Within LDA, Au2 Co2 Mn2 N1 Ni2 in Fmmm, orthorhombic is found to have a magnetization M of 0.94 μB per atom.
Within LDA, Pd1 Ta5(110) in P4/mmm, tetragonal (7.0 Å slab) is found to have an electronic DOS in a window of about ±0.2 eV centered on the Fermi energy of 1.330 states/eV per atom.
Ba1 O4 Pb2 Pd1 in I4/mmm, tetragonal was studied in PBEsol, where its V/N equals 16.5 Å³/atom.
Al1 Co1 Cu4 Pt1 in Pm, monoclinic was studied in HSE06 (remark: doubtful: the cell isn't fully relaxed), where its computed electronic band gap equals 0.00 eV.
Within r2SCAN, Co1 Ir1 V1 in P6_3/mmc, hexagonal is found to have an electronic DOS in a window of about ±0.4 eV centered on the Fermi energy of 0.694 states/eV per atom.
C1 N4 V1 Zr4(110) in I4mm, tetragonal (4.5 Å slab) was studied in HSE06, where its electronic DOS in a window of about ±0.2 eV centered on the Fermi energy equals 0.243 states/eV per atom, its degree of spin polarisation around EF equals -23.02 % and its largest on-site spin moment equals 1.931 μB.
Within r2SCAN, Ti4Ni3Ag5Al4 in P-43m is found to have a V/N of 14.9 Å³/atom.
Within PET-OMat-S (machine-learned potential), Sn2 V1 in P6_222, hexagonal is found to have an elastic stiffness constant C44 of 52.44 GPa, a Hill-averaged Poisson ratio of 0.248, a polycrystalline longitudinal elastic wave velocity vl of 4.277 km/s, a speed of sound (shear waves, polycrystal) of 2.476 km/s and a Debye temperature derived from elastic moduli of 302.4 K.